ZrTiO4 (I-4m2), +1.5% biaxial strain in the (001) plane by WC → volume 12.9 Å³ per atom
HfNb2CN2 (P3m1), +1.5% biaxial strain in the (0001) plane by BLYP → volume 12.1 Å³ per atom
InAlSb2 (R-3m) by r²SCAN → volume 25.9 Å³ per atom
WMoS4 (P-6m2), -2% uniaxial strain along [1-100] by PET-MAD-S 1.6+D3(BJ) (machine-learned potential) → volume 17.7 Å³ per atom
CdGeAs4P2 (P-6m2), at a pressure of 12 GPa by PBE+D3(BJ) → volume 16.7 Å³ per atom
ZrTiSi2 (P21/m), (010) biaxial strain, ε = +1% by PBE → volume 16.6 Å³ per atom
MgGeN2 (magnesium germanium nitride) (R-3m), (0001) biaxial strain, ε = +1% by MACE-MPA-0+D3(BJ) (machine-learned potential) → volume 9.8 Å³ per atom
Al3B5N8 (Pmm2) by vdW-DF-cx → volume 9.8 Å³ per atom
Ti2Nb2Co5Ni (P4/mmm), +1.5% uniaxial strain along [110] by PBE → volume 13.3 Å³ per atom
Lu2ScMg9 (P-3m1) by PET-OMAD-S (machine-learned potential) → volume 23.3 Å³ per atom
Ta3W3N4 (P4mm), [110] axis strained uniaxially by -1% by MACE-MPA-0 (machine-learned potential) → volume 11.7 Å³ per atom
Ga2S2Te (I41md) by TPSS → volume 26.5 Å³ per atom